Calculated properties

Crystal	Space group	Case	Functional	Result
Mg4VN4	P-1	(010) surface, ending in Mg over Mg and 2 N	r²SCAN	tensile surface stress τ averaged over in-plane directions 1.6 N/m
Al4 Fe5 Si1	#123	(105) surface plane, Al4 Fe5 Si1 termination above Al4 Fe5 Si1	r²SCAN	tensile surface stress τ averaged over in-plane directions 0.9 N/m
orthorhombic BaF2	Pnma	O on F's site, site 4c at 0.36 0.25 0.43	r²SCAN with HSE06 band edges	spectral width of the emission at T = 300 K (e⁻ capture, initial q = 0) 0.66 eV
Os1 S1 Sb1	#14	(001) surface plane, Sb termination above S	r²SCAN	tensile surface stress τ averaged over in-plane directions 0.2 N/m